First-principles data

When the lutetium sulfide Lu4S3 (R-3m, no. 166) is calculated with r2SCAN+rVV10, the magnetic moment is 0.00 μ_B/atom.